Simulation summary

Cu1 Mn1 Se3 Sr1 (space group Cmcm, no. 63) by HSE06 (remark: doubtful: it includes the strain energy of another functional's geometry) => formation enthalpy -1.08 eV atom⁻¹
ordered In0.2Ga0.4Al0.4As (space group Cm, no. 8) by LDA (remark: doubtful: it includes the strain energy of another functional's geometry) => formation enthalpy -0.14 eV atom⁻¹
As2 Nb1 Te2 V1 (space group C2/c, no. 15) by r2SCAN => formation enthalpy -0.45 eV atom⁻¹
Au6 In3 Sb2 (space group P21/c, no. 14) by TM (remark: doubtful: it includes the strain energy of another functional's geometry) => formation enthalpy -0.02 eV atom⁻¹
Rh4Cu5 (space group I4/mmm) by LDA => formation enthalpy 0.09 eV atom⁻¹
As2 Ca1 Y2 (space group P4/mbm, no. 127) by HSE06 (remark: doubtful: it includes the strain energy of another functional's geometry) => formation enthalpy -1.33 eV atom⁻¹
Au1 Cu2 Ni2 Zr1 (space group Imm2, no. 44) by PBEsol => formation enthalpy -0.38 eV atom⁻¹
Ga2 Sr2 Zn1 (space group C2/m, no. 12) by HSE06 (remark: doubtful: it includes the strain energy of another functional's geometry) => formation enthalpy -0.36 eV atom⁻¹
Bi1 Sb1 Se1 Te2 (space group R-3m, no. 166), 2D slab, 1 monolayer by rVV10 => formation enthalpy -0.15 eV atom⁻¹
Al3 N8 Sc4 Y1 (space group R3m, no. 160) by mBEEF (remark: doubtful: it includes the strain energy of another functional's geometry) => formation enthalpy -1.68 eV atom⁻¹
Al1 Co1 Cu4 Pt1 (space group Pm, no. 6) by MACE-MPA-0 (machine-learned potential) => formation enthalpy -0.09 eV atom⁻¹
Br2 Cs3 O1 Rb1 (space group Immm, no. 71) by vdW-DF-C09 (remark: doubtful: it includes the strain energy of another functional's geometry) => formation enthalpy -1.84 eV atom⁻¹
Ir1 Pt2 (space group P-3m1, no. 164) by r2SCAN => formation enthalpy 0.06 eV atom⁻¹
O7 Ti2 V2 (space group C2/m, no. 12) by HSE06 (remark: doubtful: it includes the strain energy of another functional's geometry) => formation enthalpy -2.96 eV atom⁻¹
ordered Ti2In0.5Ga0.5 (space group C2/m, no. 12) by r2SCAN+SOC => formation enthalpy -0.30 eV atom⁻¹
ordered CoIn0.2Al0.8 (space group P4/mmm, no. 123) by PET-OMat-S (machine-learned potential) => formation enthalpy -0.44 eV atom⁻¹